Relaxed structures from a DFT study of interstitial Cu at the threading screw (c-type) dislocation in GaN (P63mc)

They can include metastable forms and reference structures, such as a clean host or a free molecule. Learned potentials proposed many of the starting structures, and made any amorphous part.

The defect in the dipole's cell (CuGa336N336, charge -1), relaxed in r2SCAN:
673
Lattice="17.5781 -19.2567 2.5678 20.6375 19.2567 -2.5087 0 0 10.3674" pbc="T T T"
N 15.424 13.254 -1.383
N 16.981 10.518 -1.334
N 23.314 10.57 -1.306
N 24.903 13.328 -1.291
N 20.144 10.551 -1.241
N 18.564 13.307 -1.18
N 21.733 13.324 -1.158
N 23.312 16.09 -0.987
Ga 13.748 8.696 -0.911
Ga 26.52 8.728 -0.894
N 20.149 16.078 -0.939
Ga 15.362 11.426 -0.789
Ga 15.338 5.95 -0.657
Ga 24.903 6.003 -0.692
Ga 16.944 8.694 -0.679
Ga 23.322 8.735 -0.672
Ga 24.928 11.476 -0.734
Ga 20.133 8.717 -0.598
Ga 18.541 11.457 -0.613
Ga 21.733 11.472 -0.596
Ga 16.951 14.205 -0.56
Ga 18.535 5.961 -0.511
Ga 21.724 5.978 -0.52
Ga 20.139 14.211 -0.453
Ga 23.33 14.22 -0.507
Ga 23.304 3.236 -0.363
Ga 16.94 3.214 -0.33
Ga 20.126 3.225 -0.287
N 4.26 3.244 -0.249
Ga 18.553 16.956 -0.232
Ga 21.727 16.964 -0.219
Ga 12.192 0.463 0.02
Ga 15.369 0.467 -0.011
Ga 18.54 0.469 -0.004
Ga 21.695 0.478 -0.003
N 32.799 3.191 0.02
N 7.5 3.233 0.059
N 9.267 0.39 0.233
Ga 2.644 2.29 0.234
Ga 23.364 -2.269 0.363
Ga 5.835 2.288 0.355
Ga 34.464 2.261 0.394
N 28.281 -3.191 0.512
Ga 13.817 -2.286 0.479
N 9.052 5.952 0.504
N 31.226 5.961 0.47
Ga 26.565 -2.257 0.592
N 29.548 3.208 0.645
Ga 31.215 2.196 0.676
N 10.617 8.704 0.7
N 29.659 8.735 0.73
Ga 24.968 -5.027 0.778
N 8.951 -3.149 0.775
N 10.738 3.217 0.809
Ga 32.864 5.002 0.845
N 7.434 -5.927 0.918
Ga 12.24 -5.027 0.906
Ga 10.634 -2.245 0.937
Ga 9.052 2.387 0.874
Ga 7.395 5.034 0.875
N 28.056 5.987 0.918
N 12.217 5.947 0.974
N 13.788 8.697 1.044
Ga 10.649 -7.776 1.138
Ga 26.563 -7.785 1.083
N 26.482 8.743 1.062
Ga 28.15 -5.015 1.196
N 31.512 -3.287 1.158
Ga 8.983 7.781 1.153
N 15.397 11.425 1.164
N 24.899 11.502 1.222
N 5.825 -3.166 1.317
N 26.361 3.341 1.304
Ga 29.7 5.019 1.302
N 15.363 5.923 1.3
N 24.85 6.02 1.261
N 16.961 8.683 1.274
N 23.293 8.748 1.281
N 18.552 11.466 1.341
Ga 9.065 -4.988 1.361
N 13.789 3.14 1.438
Ga 10.58 5.027 1.393
N 18.538 5.937 1.443
N 21.705 5.963 1.434
N 20.128 8.714 1.355
N 21.72 11.491 1.358
N 16.98 14.223 1.396
N 23.314 14.255 1.449
Ga 7.479 -7.774 1.495
Ga 29.739 -7.799 1.457
N 34.566 -3.18 1.542
N 27.364 0.722 1.456
Ga 12.159 7.79 1.541
Ga 28.115 7.813 1.537
N 20.142 14.24 1.501
Ga 29.912 -2.387 1.637
N 16.952 3.17 1.627
N 23.273 3.208 1.59
Ga 31.376 -5.106 1.704
N 7.173 -0.374 1.663
Cu 28.998 0.026 1.678
N 20.119 3.188 1.668
Ga 13.752 10.539 1.653
Ga 26.523 10.571 1.713
N 18.557 16.996 1.724
N 21.725 17.004 1.737
Ga 5.882 -5.033 1.785
N 4.191 -0.392 1.807
Ga 27.963 2.434 1.819
Ga 26.478 5.151 1.808
Ga 15.342 7.785 1.842
Ga 24.909 7.848 1.843
Ga 7.405 -2.255 1.889
N 1.083 -0.412 1.856
N 33.185 -0.36 1.866
N 36.2 -0.417 1.923
N 15.39 0.397 1.944
N 24.736 0.423 1.923
Ga 13.745 5.03 1.87
Ga 16.954 10.521 1.9
Ga 23.327 10.575 1.927
Ga 15.38 13.24 1.857
Ga 24.932 13.32 1.938
N 12.241 0.293 1.975
N 18.539 0.421 1.951
N 21.669 0.432 1.951
Ga 18.54 7.791 1.997
Ga 21.728 7.814 1.996
Ga 20.138 10.552 1.99
Ga 18.546 13.29 2.049
N 30.548 -0.646 2.141
Ga 12.222 2.222 2.054
Ga 16.939 5.044 2.096
Ga 23.315 5.075 2.067
Ga 21.735 13.308 2.073
Ga 4.264 -2.281 2.191
Ga 32.953 -2.258 2.168
Ga 24.886 2.325 2.228
N 2.641 2.355 2.191
Ga 20.131 5.055 2.155
Ga 23.331 16.058 2.241
N 15.411 -16.026 2.312
N 18.626 -16.018 2.254
N 16.995 -2.34 2.272
N 20.174 -2.332 2.251
N 23.354 -2.336 2.322
Ga 8.811 0.346 2.308
Ga 15.367 2.289 2.316
N 5.817 2.382 2.304
Ga 20.135 16.044 2.289
N 13.826 -2.362 2.43
Ga 18.541 2.302 2.389
Ga 21.716 2.312 2.377
N 34.5 2.366 2.357
N 17.008 -13.288 2.505
N 20.218 -13.283 2.512
N 18.598 -5.078 2.479
N 21.79 -5.077 2.526
N 18.608 -10.551 2.606
N 17.004 -7.818 2.628
N 20.204 -7.814 2.614
N 15.409 -5.085 2.58
N 26.567 -2.323 2.561
Ga 2.639 0.465 2.594
Ga 5.735 0.476 2.587
N 31.303 2.428 2.642
N 13.79 -13.298 2.655
N 23.428 -13.289 2.692
N 15.401 -10.557 2.684
N 21.814 -10.548 2.684
N 24.985 -5.065 2.733
Ga 16.975 -0.456 2.695
Ga 20.12 -0.45 2.693
Ga 23.236 -0.444 2.714
Ga 26.353 -0.391 2.686
Ga 34.67 0.466 2.71
Ga 37.738 0.461 2.677
Ga 17.028 -16.971 2.806
N 13.808 -7.821 2.793
N 23.404 -7.808 2.754
Ga 13.832 -0.46 2.751
Ga 31.761 0.585 2.8
N 8.968 2.271 2.83
N 7.426 5.063 2.828
N 32.866 5.106 2.8
N 25.013 -10.555 2.918
N 12.199 -10.543 2.907
N 12.228 -5.093 2.858
N 10.677 -2.422 2.897
N 26.59 -7.813 3.038
Ga 18.593 -3.208 2.971
Ga 21.766 -3.203 3.003
Ga 4.216 3.217 2.979
Ga 15.421 -14.228 3.127
Ga 18.613 -14.219 3.062
Ga 21.797 -14.218 3.149
N 10.61 -7.772 3.095
N 28.164 -5.091 3.149
Ga 15.431 -3.215 3.063
Ga 10.716 -0.537 3.108
N 9.03 7.769 3.111
Ga 17.015 -11.473 3.238
Ga 20.201 -11.466 3.241
Ga 17.017 -5.967 3.201
Ga 20.193 -5.959 3.178
Ga 24.952 -3.172 3.159
Ga 32.921 3.238 3.232
Ga 15.425 -8.726 3.34
Ga 18.608 -8.716 3.256
Ga 21.79 -8.71 3.323
Ga 23.373 -5.948 3.307
N 9.011 -4.992 3.322
Ga 7.384 3.183 3.273
N 29.646 5.029 3.261
Ga 13.824 -11.479 3.386
Ga 23.382 -11.468 3.404
N 29.78 -7.801 3.413
Ga 13.847 -5.98 3.381
Ga 12.297 -3.244 3.362
N 10.626 4.973 3.355
Ga 24.965 -8.716 3.54
N 7.435 -7.752 3.452
N 12.201 7.755 3.499
N 28.07 7.796 3.495
Ga 12.236 -8.713 3.568
Ga 26.53 -5.966 3.608
N 29.852 -2.65 3.556
N 13.788 10.531 3.61
Ga 10.648 -11.476 3.677
Ga 10.654 -5.938 3.725
N 31.431 -5.128 3.653
N 5.849 -4.979 3.743
Ga 28.109 -3.257 3.719
Ga 8.98 5.93 3.729
Ga 31.293 5.942 3.695
N 26.489 10.566 3.668
N 7.434 -2.17 3.849
N 27.985 2.29 3.767
Ga 29.676 3.182 3.844
N 13.791 4.988 3.827
N 26.455 5.071 3.763
N 15.373 7.766 3.798
N 24.889 7.818 3.797
N 15.383 13.298 3.808
Ga 9.064 -8.697 3.898
Ga 28.144 -8.712 3.874
N 21.72 7.8 3.95
Ga 10.571 8.704 3.927
N 16.968 10.534 3.852
N 20.139 10.556 3.944
N 23.311 10.571 3.88
N 24.9 13.33 3.893
Ga 29.735 -5.96 4.04
Ga 9.081 -3.168 3.981
Ga 29.895 -0.737 4.019
N 12.238 2.177 4
Ga 10.565 3.141 4.003
N 16.959 5.014 4.05
N 23.297 5.047 4.022
N 18.55 7.781 3.95
Ga 29.703 8.716 3.958
N 18.551 13.315 4.004
N 21.726 13.328 4.028
Ga 7.48 -5.932 4.146
N 32.97 -2.265 4.122
N 4.264 -2.231 4.147
N 20.131 5.029 4.109
Ga 28.116 5.962 4.148
N 24.867 2.29 4.187
Ga 12.152 5.936 4.202
N 20.126 16.085 4.245
N 23.302 16.093 4.198
N 15.374 2.247 4.269
N 18.546 2.265 4.344
N 21.715 2.276 4.333
Ga 13.747 8.703 4.272
Ga 26.523 8.725 4.29
Ga 31.387 -3.341 4.425
Ga 15.346 11.452 4.393
Ga 5.903 -3.177 4.543
N 2.668 0.506 4.546
N 5.862 0.539 4.519
Ga 26.504 3.256 4.528
Ga 15.339 5.953 4.527
Ga 24.913 5.996 4.497
Ga 16.939 8.703 4.504
Ga 23.324 8.734 4.514
Ga 24.927 11.476 4.451
N 16.959 -0.493 4.649
N 20.133 -0.486 4.647
N 37.712 0.498 4.63
Ga 20.132 8.72 4.586
Ga 18.536 11.462 4.572
Ga 21.73 11.474 4.589
Ga 16.937 14.212 4.623
N 13.767 -0.511 4.706
N 23.286 -0.484 4.665
N 26.407 -0.459 4.655
N 31.405 0.47 4.728
N 34.556 0.491 4.664
Ga 13.737 3.203 4.661
Ga 18.536 5.964 4.673
Ga 21.727 5.98 4.664
Ga 20.131 14.215 4.732
Ga 23.326 14.222 4.678
N 17.041 -16.908 4.764
Ga 34.522 -3.224 4.752
Ga 28.081 0.455 4.789
Ga 23.321 3.242 4.815
N 18.583 -3.231 4.926
Ga 7.514 -0.404 4.904
N 4.262 3.245 4.935
Ga 16.944 3.215 4.854
Ga 20.134 3.225 4.896
N 18.617 -14.167 5.016
N 15.382 -3.236 5.019
N 21.783 -3.229 4.96
Ga 4.274 -0.449 5.044
Ga 18.524 16.956 4.958
Ga 21.713 16.964 4.966
N 15.423 -14.162 5.083
N 21.809 -14.163 5.102
N 20.201 -5.967 5.132
N 24.993 -3.222 5.123
Ga 1.084 -0.461 5.092
Ga 32.957 -0.503 5.139
N 10.465 -0.407 5.088
Ga 24.87 0.519 5.127
N 17.011 -11.435 5.191
N 20.211 -11.435 5.194
N 18.607 -8.703 5.208
N 16.997 -5.97 5.154
Ga 36.131 -0.476 5.169
Ga 12.194 0.464 5.204
Ga 15.373 0.468 5.174
Ga 18.549 0.471 5.183
Ga 21.717 0.483 5.187
N 7.502 3.234 5.244
N 32.844 3.23 5.191
N 13.81 -11.433 5.341
N 15.403 -8.704 5.294
N 21.811 -8.704 5.277
N 13.791 -5.966 5.337
N 23.408 -5.966 5.264
N 12.162 -3.209 5.325
N 23.411 -11.447 5.358
N 9.266 0.39 5.419
Ga 2.648 2.291 5.42
Ga 15.456 -16.038 5.54
Ga 18.626 -16.041 5.483
N 12.197 -8.703 5.524
N 25.011 -8.718 5.497
Ga 16.995 -2.286 5.502
Ga 20.179 -2.281 5.48
Ga 5.837 2.289 5.539
N 10.609 -11.462 5.634
N 26.608 -5.96 5.569
Ga 23.364 -2.265 5.55
Ga 34.484 2.272 5.575
Ga 17.025 -13.293 5.735
Ga 20.203 -13.29 5.742
N 10.589 -5.937 5.684
Ga 18.602 -5.037 5.71
N 28.225 -3.178 5.685
Ga 13.818 -2.285 5.663
N 9.053 5.953 5.688
N 31.237 5.962 5.655
Ga 18.61 -10.541 5.837
N 28.194 -8.726 5.832
Ga 20.2 -7.787 5.845
Ga 15.419 -5.041 5.811
Ga 21.787 -5.03 5.757
Ga 26.545 -2.249 5.765
Ga 31.288 2.227 5.833
N 29.609 3.198 5.805
Ga 13.846 -13.289 5.883
Ga 23.381 -13.298 5.92
Ga 15.426 -10.544 5.914
Ga 21.794 -10.54 5.914
N 9.02 -8.7 5.854
Ga 17.015 -7.792 5.859
N 10.618 8.706 5.883
N 29.658 8.728 5.914
Ga 13.83 -7.795 6.023
Ga 23.386 -7.784 5.984
N 29.783 -5.95 6
Ga 24.969 -5.013 5.964
N 8.949 -3.148 5.96
N 10.739 3.217 5.994
Ga 32.88 5.015 6.038
Ga 12.238 -10.548 6.135
Ga 24.978 -10.55 6.147
N 7.432 -5.926 6.102
Ga 12.24 -5.026 6.09
Ga 10.633 -2.245 6.121
Ga 9.053 2.387 6.058
Ga 7.397 5.035 6.059
N 28.072 5.959 6.103
N 12.219 5.948 6.158
N 13.791 8.698 6.227
N 26.487 8.73 6.245
Ga 10.649 -7.774 6.323
Ga 26.562 -7.779 6.268
Ga 8.985 7.783 6.336
N 15.393 11.439 6.345
Ga 28.139 -4.991 6.381
N 31.376 -3.169 6.364
N 24.892 5.962 6.449
N 24.902 11.496 6.405
Ga 9.064 -4.987 6.546
N 5.82 -3.165 6.501
N 26.48 3.178 6.483
Ga 29.717 4.998 6.484
N 15.366 5.922 6.483
N 16.962 8.686 6.457
N 20.134 8.709 6.539
N 23.308 8.726 6.467
N 18.554 11.466 6.525
N 21.726 11.483 6.542
Ga 29.735 -7.783 6.636
N 13.793 3.14 6.622
Ga 10.582 5.027 6.577
N 18.544 5.934 6.627
N 21.721 5.95 6.618
N 16.984 14.23 6.577
N 23.316 14.252 6.632
Ga 7.479 -7.773 6.679
N 34.527 -3.169 6.712
Ga 29.727 -2.189 6.735
Ga 12.161 7.79 6.724
Ga 28.116 7.793 6.72
N 20.145 14.238 6.684
N 7.168 -0.373 6.848
N 28.252 0.349 6.814
N 16.961 3.167 6.811
N 23.32 3.183 6.775
Ga 13.756 10.538 6.838
Ga 31.323 -5.038 6.882
N 20.139 3.18 6.852
Ga 26.524 10.561 6.896
N 18.564 16.996 6.91
N 21.729 17.003 6.919
Ga 5.88 -5.033 6.969
N 1.045 -0.41 7.045
N 4.178 -0.391 6.993
Ga 28.121 2.283 6.956
Ga 26.523 5.052 6.973
Ga 15.344 7.784 7.026
Ga 24.927 7.812 7.023
Ga 15.377 13.257 7.033
Ga 7.401 -2.254 7.074
N 32.914 -0.385 7.094
N 36.098 -0.413 7.12
N 15.401 0.396 7.128
N 18.568 0.419 7.136
N 21.747 0.424 7.139
N 24.939 0.409 7.083
Ga 13.747 5.03 7.053
Ga 16.953 10.526 7.081
Ga 23.333 10.561 7.108
Ga 24.934 13.316 7.121
N 29.529 -0.279 7.219
N 12.245 0.293 7.159
Ga 12.225 2.222 7.238
Ga 18.542 7.79 7.18
Ga 21.735 7.805 7.18
Ga 20.14 10.548 7.174
Ga 18.547 13.29 7.233
Ga 16.944 5.043 7.279
Ga 20.139 5.051 7.338
Ga 23.332 5.056 7.252
Ga 21.738 13.303 7.256
N 18.631 -16.016 7.438
Ga 4.257 -2.28 7.375
N 20.193 -2.33 7.435
Ga 32.91 -2.299 7.366
Ga 24.934 2.304 7.436
N 2.631 2.353 7.375
Ga 23.333 16.056 7.425
N 15.427 -16.018 7.496
N 17.004 -2.339 7.456
N 23.398 -2.333 7.508
Ga 8.808 0.345 7.493
Ga 15.373 2.289 7.499
N 34.457 2.349 7.532
N 5.812 2.381 7.487
Ga 20.141 16.043 7.474
N 13.83 -2.362 7.614
Ga 18.553 2.3 7.574
Ga 21.741 2.307 7.563
N 17.013 -13.284 7.689
N 20.221 -13.281 7.696
N 18.604 -5.074 7.663
N 21.801 -5.069 7.711
N 26.636 -2.392 7.733
N 13.802 -13.287 7.84
N 18.611 -10.548 7.79
N 17.007 -7.815 7.812
N 20.208 -7.809 7.798
N 15.412 -5.083 7.764
Ga 26.532 -0.476 7.839
Ga 2.617 0.464 7.778
Ga 5.726 0.475 7.77
N 31.237 2.411 7.824
N 23.43 -13.286 7.877
N 15.406 -10.552 7.868
N 21.816 -10.546 7.868
N 23.409 -7.804 7.938
N 25 -5.059 7.919
Ga 13.838 -0.46 7.934
Ga 16.991 -0.455 7.878
Ga 20.163 -0.448 7.874
Ga 23.348 -0.438 7.889
Ga 34.509 0.447 7.883
Ga 31.365 0.525 7.877
Ga 37.678 0.456 7.859
Ga 17.037 -16.969 7.993
N 13.81 -7.819 7.977
N 12.229 -5.093 8.041
N 8.966 2.271 8.013
N 7.424 5.061 8.012
N 32.849 5.071 7.995
N 12.201 -10.541 8.092
N 25.016 -10.549 8.102
N 10.678 -2.422 8.08
Ga 18.616 -14.217 8.247
N 26.601 -7.798 8.224
Ga 15.436 -3.213 8.246
Ga 18.605 -3.204 8.155
Ga 21.792 -3.192 8.187
Ga 4.21 3.215 8.162
Ga 15.427 -14.223 8.314
Ga 21.8 -14.217 8.333
N 10.609 -7.774 8.28
N 28.208 -5.064 8.343
Ga 10.717 -0.536 8.29
N 9.03 7.767 8.294
Ga 17.018 -11.47 8.422
Ga 20.204 -11.463 8.425
Ga 18.611 -8.713 8.44
Ga 17.021 -5.964 8.384
Ga 20.201 -5.953 8.362
Ga 24.995 -3.168 8.366
Ga 32.869 3.186 8.424
N 29.627 5.026 8.45
Ga 15.428 -8.723 8.525
Ga 21.794 -8.706 8.506
Ga 23.384 -5.943 8.491
N 9.011 -4.993 8.506
Ga 12.299 -3.244 8.546
Ga 7.381 3.182 8.456
N 10.625 4.972 8.538
Ga 13.829 -11.473 8.572
Ga 23.385 -11.464 8.588
N 7.435 -7.756 8.636
N 29.787 -7.799 8.594
Ga 13.849 -5.979 8.565
Ga 24.973 -8.707 8.723
N 29.936 -2.43 8.713
N 12.201 7.752 8.682
N 28.066 7.799 8.676
Ga 12.237 -8.712 8.752
Ga 26.556 -5.945 8.791
N 31.419 -5.086 8.829
N 13.794 10.521 8.794
Ga 10.65 -11.477 8.861
Ga 10.654 -5.939 8.908
N 5.849 -4.981 8.927
Ga 28.214 -3.232 8.908
N 27.908 2.295 8.913
N 26.441 5.07 8.926
Ga 8.979 5.928 8.913
Ga 31.283 5.933 8.879
N 26.489 10.567 8.851
N 7.435 -2.172 9.032
N 13.79 4.986 9.011
N 15.375 7.761 8.982
N 24.888 7.819 8.975
Ga 9.063 -8.702 9.082
Ga 28.149 -8.709 9.057
Ga 29.608 3.196 9.058
N 18.554 7.775 9.132
N 21.722 7.797 9.133
Ga 10.57 8.7 9.111
Ga 29.702 8.714 9.14
Ga 29.753 -5.968 9.233
Ga 9.082 -3.169 9.164
N 12.236 2.177 9.183
Ga 10.562 3.14 9.185
N 16.958 5.012 9.233
N 23.293 5.039 9.205
Ga 7.481 -5.935 9.329
N 33.005 -2.259 9.31
N 4.266 -2.232 9.33
N 20.129 5.027 9.291
Ga 28.098 5.97 9.329
Ga 29.663 -0.635 9.353
N 24.848 2.266 9.39
Ga 12.15 5.934 9.385
N 15.37 2.247 9.453
N 18.539 2.264 9.527
N 21.701 2.272 9.515
Ga 31.405 -3.296 9.596
Ga 5.904 -3.179 9.726
N 2.667 0.505 9.728
N 5.861 0.538 9.701
Ga 26.455 3.288 9.728
N 26.257 -0.594 9.751
N 16.952 -0.496 9.83
N 20.116 -0.491 9.824
N 23.245 -0.496 9.831
N 31.309 0.402 9.833
N 34.534 0.498 9.82
N 37.705 0.499 9.807
Ga 13.735 3.202 9.845
N 17.02 -16.914 9.948
N 13.764 -0.512 9.889
Ga 34.535 -3.223 9.955
Ga 27.788 0.562 9.96
N 18.58 -3.234 10.109
N 21.781 -3.234 10.142
Ga 7.514 -0.404 10.086
N 18.611 -14.173 10.2
N 15.38 -3.238 10.202
Ga 4.273 -0.449 10.226
N 15.411 -14.179 10.268
N 21.806 -14.165 10.286
N 16.996 -5.973 10.338
N 20.199 -5.97 10.315
N 24.998 -3.24 10.326
Ga 1.08 -0.459 10.27
Ga 32.922 -0.479 10.291
Ga 36.115 -0.467 10.338
N 10.464 -0.407 10.269
Ga 24.829 0.477 10.339
N 17.007 -11.443 10.375
N 20.209 -11.438 10.378
N 18.605 -8.706 10.392
N 23.406 -5.973 10.447
N 13.804 -11.447 10.526
N 23.41 -11.449 10.542
N 15.401 -8.709 10.478
N 21.809 -8.708 10.46
N 13.79 -5.969 10.521
N 12.162 -3.211 10.509
Ga 15.423 -16.06 10.722
Ga 18.611 -16.048 10.667
N 12.197 -8.707 10.708
N 25.011 -8.72 10.679
N 26.614 -5.965 10.75
Ga 16.994 -2.287 10.685
Ga 20.177 -2.283 10.662
N 10.606 -11.469 10.818
Ga 17.015 -13.303 10.918
Ga 20.198 -13.294 10.925
N 10.59 -5.939 10.867
Ga 18.6 -5.039 10.893
Ga 21.786 -5.034 10.939
Ga 18.606 -10.546 11.02
N 9.021 -8.701 11.037
N 28.196 -8.731 11.015
Ga 17.013 -7.796 11.042
Ga 20.198 -7.79 11.028
Ga 15.418 -5.043 10.994
Ga 13.831 -13.308 11.066
Ga 23.379 -13.3 11.103
Ga 15.421 -10.552 11.098
Ga 21.792 -10.543 11.098
Ga 13.829 -7.797 11.207
Ga 23.384 -7.789 11.167
N 29.801 -5.97 11.191
Ga 12.235 -10.553 11.318
Ga 24.977 -10.552 11.33
